reaction IrF6* → IrF5* + F* on Si-terminated IrSi(011) (axes b < a < c) precovered with 3.8 N(CH3)2 per nm², 1.57 nm² of surface per periodic cell by optB88-vdW//rev-vdW-DF2 (remark: the same calculation in rev-vdW-DF2 missed its lab check on clean surfaces' barriers; the layer rearranges into a higher form than its reference, and a lower one may exist; the clean surface's value is doubtful) → ETS(covered) − ETS(clean), both relative to the gas phase -0.29 eV